{"compound": "hydroxylated α-Al2O3(1-102) (4.1 terminal OH/nm², 4.1 bridging OH/nm²)", "system": "O atom (bonded to H and C, and to Al of the surface; accepting an H bond from O, donating an H bond to O) of intact adsorbed MeOH, surface coverage 0.82 nm⁻²", "method": "r2SCAN+rVV10", "O-H bond distance [Å]": 1.03, "O-C bond distance [Å]": 1.44, "distance from adsorbate O to the bonded surface Al atom [Å]": 1.92, "H···acceptor distance of the hydrogen bond accepted from O [Å]": 2.27, "H···acceptor distance of the hydrogen bond donated to O [Å]": 1.52, "vertical offset Δz from the highest non-H atom of the pre-adsorption surface [Å]": 0.1}